Computed values

Al$_2$GaSb$_3$ [P3m1], ε$_{biax}$ = +1.6% in the (10-10) plane by PET-OMAD-S+D3(BJ) (machine-learned potential) -> lowest q = 0 optical phonon frequency ν$_{opt}$ (minus sign if imaginary) 42.14 cm-1
Ge$_3$P$_4$ [P31c] by PBEsol -> lowest q = 0 optical phonon frequency ν$_{opt}$ (minus sign if imaginary) 51.56 cm-1
MnSi [P2$_1$3], lattice parameters set to RhSi values by MACE-MPA-0 (machine-learned potential) -> lowest q = 0 optical phonon frequency ν$_{opt}$ (minus sign if imaginary) 167.9 cm-1
ScYN$_2$ [P4/mmm], uniaxial strain ε = -4.5% along [100] by PBE -> lowest q = 0 optical phonon frequency ν$_{opt}$ (minus sign if imaginary) -182.9 cm-1
Cu$_4$PtY [F-43m] by PET-OMat-S (machine-learned potential) -> lowest q = 0 optical phonon frequency ν$_{opt}$ (minus sign if imaginary) 76.53 cm-1
3C-SiC [F-43m], ε$_{biax}$ = +2% in the (001) plane by PET-OMat-S (machine-learned potential) -> lowest q = 0 optical phonon frequency ν$_{opt}$ (minus sign if imaginary) 748.5 cm-1
cubic SrTiO3 [Pm-3m], +3% uniaxial strain along [001] by rigid-ion Morse (force field) -> lowest q = 0 optical phonon frequency ν$_{opt}$ (minus sign if imaginary) 161.1 cm-1
Hg$_3$PbSe$_2$Te$_2$ [R3m] by PET-OMat-S (machine-learned potential) -> lowest q = 0 optical phonon frequency ν$_{opt}$ (minus sign if imaginary) -68.55 cm-1